Computed values

PET-OMAD-S (machine-learned potential) gives Cd2SSe (Cm) an energy relative to the Cm ordering with 44% unlike pairs of 1.481 meV/atom. r2SCAN gives In3As2Sb (Cm) (Cm order with 50% unlike pairs) an energy relative to the Cm ordering with 44% unlike pairs of -4.494 meV/atom.